DFT-r2SCAN gives a (001) film of Zr2Ag (about 12 Å thick, with Hf for the outermost Zr) a density of states within about 0.2 eV of the Fermi level of 1.446 states/eV per atom.
r²SCAN+D3(BJ) gives Pt₂SSe₂Te (P3m1) a lattice constant a of 3.777 Å and a lattice constant c of 10.12 Å.
DFT-PBE gives the (001) surface of Mn-Fe compound MnFe₆ (C2/m) (film 11.3 angstroms in thickness) (remark: doubtful) a calculated band gap of 0.00 eV.
DFT-r2SCAN predicts that L1₁-ordered PtCu has a lattice constant a of 2.717 Å and a lattice constant c of 12.81 Å. Experiment gives PtCu (R-3m) a = 2.7, c = 12.9 Å (L1_1 (rhombohedral, ordered)).
DFT-PBE predicts that GeSiN₂O (P2₁) has a formation energy of -1.09 eV/atom.
PET-MAD-S 1.6 (machine-learned potential) gives a neutral Al vacancy (12-fold site) in LuThAl6 (P-6m2) (24-atom cell, from the pure elements) a formation energy of 1.40 eV.
DFT-r2SCAN predicts that a neutral bismuth-on-nickel antisite defect (Bi_Ni) in NiAs-type nickel bismuthide (P6₃/mmc) (32-atom supercell) has a mean outward shift of the defect site's first shell of neighbours of 0.222 Å and a largest shift of a host atom of 0.282 Å.
DFT-PBEsol predicts that the (110) surface of GeSiO₄ (I4₁md) (film 6.5 angstroms in thickness) has an ionization potential of 8.49 eV.